{"compound": "borazine adsorbed on hydroxylated α-Al2O3(0001), with 15.3 bridging OH per nm²", "system": "0.73 intact molecules per nm²", "method": "rev-vdW-DF2//r²SCAN+rVV10", "remark": "not checked against measurements", "adsorption energy (negative if bound) [eV]": -0.52}
{"compound": "SF6 adsorbed on amorphous SiO2 with 4.1 Si-CH3 per nm²", "system": "coverage 0.69 per nm², intact", "method": "RPBE-D3//r²SCAN+rVV10", "remark": "not checked against measurements; one small patch, and a learned potential made the glass", "adsorption energy (negative if bound) [eV]": -0.28}
{"compound": "NH3 on a Si(100)-(2×1) slab whose dimer atoms each carry one Br", "system": "0.85 intact molecules per nm²", "method": "RPBE-D3//r²SCAN+rVV10", "remark": "not checked against measurements", "adsorption energy (negative if bound) [eV]": -0.18}